Q: What does LDA give for the (110) facet of rutile-type SiO₂ (thickness t = 14.8 Å) (remark: doubtful: it includes the strain energy of another functional's geometry)?
A: The surface formation energy is 1.87 J m⁻².
Experiment gives SiO2 (phase not stated) a mean surface energy of 0.2577 J/m² (powder, filler surface in air, sum of dispersion and polar components, gravimetric wetting measurement).

Task: estimate the PBEsol result for the (001) facet of Ta₂NbSi₆ (C222) (thickness t = 19.7 Å).
Answer: D(E) averaged from about 0.2 eV below to about 0.2 eV above EF 0.566 states/eV per atom